{"compound": "corundum (Al2O3)", "system": "Y-on-Al substitution next to an Y-on-Al substitution, charge +2, spin 1, about C1 symmetry, nucleus: Y with 9 O at 2.04 to 2.91 Å, part of the defect, 6.14 Å from the atom with the most spin", "method": "r2SCAN on HSE06 geometries", "remark": "the isotropic part lacks core polarization", "isotropic HFCC of ⁸⁹Y [MHz]": 2.17, "axial component b of the ⁸⁹Y hyperfine tensor (where A∥ = a + 2b) [MHz]": -0.60}
{"compound": "bixbyite Y2O3", "system": "Al-on-Y substitution next to a Ca-on-Y substitution, charge 0, spin 1/2, on the Y site with 6 O at a mean 2.28 Å and the Y site with 6 O at a mean 2.28 Å, about C1 symmetry, nucleus: Y with 6 O at 2.22 to 2.40 Å, 2.22 Å from the atom with the most spin", "method": "PBEsol on HSE06 geometries", "remark": "a lower, rearranged state exists; the isotropic part lacks core polarization", "isotropic HFCC of ⁸⁹Y [MHz]": 7.79, "axial component b of the ⁸⁹Y hyperfine tensor (where A∥ = a + 2b) [MHz]": 0.14}